PBE0-D3(BJ) predicts that the gas-phase reaction Mg(NEt2)2 → Mg(NEt2) + NEt2 has a Mg-N distance to the leaving ligand in the reactant of 1.909 Å, a total Wiberg-Mayer bond order to the leaving ligand of 0.39, a relaxed force constant of the bond that breaks of 251 N/m, a Bader charge on the leaving ligand in the reactant of -0.84 e and an electronic dissociation energy to unrelaxed fragments of 291 kJ/mol.